Calculated properties

BaNi2As2 [C2/m], (001) surface, 4.0 Å film / GGA-PBEsol / density of electronic states g(E) within roughly 0.2 eV on either side of the Fermi level: 0.622 states/eV per atom
orthorhombic lithium carbide (LiC) [Immm, No. 71], calcium dopant on a lithium site (Ca_{Li}), doped at 1 in 32, biaxially strained by -1% in the (001) plane / r²SCAN / substitution energy: 1.0 eV
tetragonal lanthanum nickel tin silicide (LaNi2SnSi) [I4mm, No. 107], (100) face, 4.3 Å thin film / r²SCAN / electron work function: 3.7 eV
monoclinic Si2GeO6 [C2, No. 5] / PBE+D3(BJ) (remark: doubtful: it includes the strain energy of another functional's geometry) / energy relative to the composition-weighted average of SiO2 and GeO2 in their P3221 forms: 9.458 meV per atom
α-MoTe2, freestanding sheet, 3-layer slab / LDA / cleavage energy E_cl: 0.2 J/m²
Pb5Sn2S4Se3 [C2], P substituting for S (site 1 of 4), 1 in 8 / rev-vdW-DF2 / theoretical energy gap between occupied and unoccupied states: 0.000 eV
orthorhombic lead selenide (PbSe) [Cmcm, No. 63], freestanding sheet, 1L / HSE06@PBE / conduction band minimum below the vacuum level: 3.1 eV [observed: PbSe (Fm-3m): electron affinity 4.2 eV]
monoclinic tungsten molybdenum selenide (WMoSe4) [Pm, No. 6], freestanding sheet, 1L / r2SCAN+rVV10 / conduction band minimum below the vacuum level: 3.8 eV
InAlP2 [Cm], (010) surface, 10.0 Å film / GGA-PBEsol / conduction band minimum below the vacuum level: 3.9 eV
cubic cobalt iridium carbide (Co3IrC) [Pm-3m, No. 221] / LDA (remark: doubtful) / formation energy: 0.3 eV per atom
orthorhombic molybdenum tungsten oxide (Mo2WO9) [Cmmm, No. 65] / GGA-PBEsol / V/N: 15 Å3/atom
hcp Au [P63/mmc], (0001) surface, 12.2 Å film / LDA / density of electronic states g(E) within roughly 0.2 eV on either side of the Fermi level: 0.270 states/eV per atom
orthorhombic hafnium titanium zirconium oxide (HfTiZr2O8) [C222, No. 21] / vdW-DF-cx / V/N: 14 Å3/atom
δ-CdI2O6, freestanding sheet, 2-layer slab / PBE+D3(BJ) / conduction band minimum below the vacuum level: 3.0 eV
orthorhombic CdSO4 [Cmcm, No. 63] / LDA / m_h* (harmonic average over directions): 3.256 m0
PbGePBr [Pmn21] / HSE / theoretical E_g: 0.9 eV